DFT results

Crystal	Symmetry	System	Method	Remark	Result
clean GaN(10-10), with one Mg atom in the nearest like top site that isn't bonded to the site	-	reaction NH3(g) → NH2* + H* (dissociative adsorption; NH2 goes to the Ga atom and H to the N atom) at two bonded surface atoms (bare Ga and bare N), 1.32 nm² cell	transition-state theory on HSE06-D3(BJ)//r²SCAN+rVV10	r2SCAN+rVV10 missed its lab check on barriers; the adsorbed state is at another site	lg(k/s⁻¹), adsorbed state → TS, at 700 °C 9.1; lg(k/s⁻¹), adsorbed state → TS, at 900 °C 9.9; lg(k/s⁻¹), adsorbed state → TS, at 1100 °C 10.4
amorphous gallium zinc oxide with an atomic Ga:Zn ratio of 2:1	-	Zn atom (neighbours O at 1.95, 1.99, 2.01 and 2.02 Å; nearest metal Zn at 2.94 Å; 2.43 Å from the defect) at interstitial H (charge +1; as a hydroxyl; nearest metals Ga at 2.4 Å, Zn at 2.4 Å, Ga at 2.6 Å, Ga at 3.1 Å and Ga at 3.3 Å)	LAK on r²SCAN geometries	such values missed their lab check; a learned potential made the glass	⁶⁷Zn quadrupolar coupling constant C_Q 35.5 MHz; quadrupolar asymmetry parameter ηQ 0.27
Mn substituting for Cu at the coincidence interface of Al-terminated θ-CuAl2(001) with TiN(001)	-	one solute atom per 0.72 nm², matched at 1:4 surface cells, rotated by 0°, TiN strained by 0.3% and 0.3%	RPBE	the same calculation in r2SCAN missed its lab check; an idealized interface, with no sites tried inside the TiN	free-surface minus interface segregation energy per solute atom (Rice-Wang, negative = embrittling), with the solute on the TiN fracture surface 3.37 eV
diamond cubic Si	Fd-3m	Se on Si's site next to interstitial F, net spin 0 μB at charge +1 and 1 μB at charge 0	DD-r²SCAN	it has rearranged away from the named sites; other motions may carry the capture; such barriers missed their lab check, and real ones can be far lower	Marcus barrier for electron capture in charge state +1 0.13 eV